Calculated properties

clean tungsten (110) surface, MoF6 adsorbed on a full inhibitor layer of aniline (bound by aniline → C6H6N* + ½ H2; 2.7 per nm²), less one molecule per cell,, surface cell area 1.48 nm²; transition-state theory on r2SCAN+rVV10 (remark: not checked against measurements; with estimated vibrations); Arrhenius activation energy for molecular desorption (400 °C): 4.74 eV; log10 of the pre-exponential factor for molecular desorption in s⁻¹ at 400 °C: 16.6; common logarithm of k_des in s⁻¹ for the molecularly adsorbed species leaving intact at 250 °C: -29.1; common logarithm of k_des in s⁻¹ for the molecularly adsorbed species leaving intact at 400 °C: -18.9; common logarithm of k_des in s⁻¹ for the molecularly adsorbed species leaving intact at 550 °C: -12.5
HfO2 (amorphous, bare surface), MoO2Cl2 adsorbed on a full inhibitor layer of aniline (bound by aniline → C6H6N* + H*; 1.7 per nm²), less one molecule per cell,, surface cell area 1.19 nm²; transition-state theory on HSE06-D3(BJ)//r2SCAN+rVV10 (remark: not checked against measurements; one patch of a glass that a learned potential made; the reference layer relaxed to a lower form; with estimated vibrations); Arrhenius activation energy for molecular desorption (400 °C): 2.48 eV; common logarithm of k_des in s⁻¹ for the molecularly adsorbed species leaving intact at 250 °C: -6.8; common logarithm of k_des in s⁻¹ for the molecularly adsorbed species leaving intact at 400 °C: -1.5; common logarithm of k_des in s⁻¹ for the molecularly adsorbed species leaving intact at 550 °C: 1.9